First-principles data

According to PBEsol, AcGaGe in I4₁md, tetragonal has a ρ_calc of 8.27 g/cm³ and a N(EF) of 0.32 per eV per atom.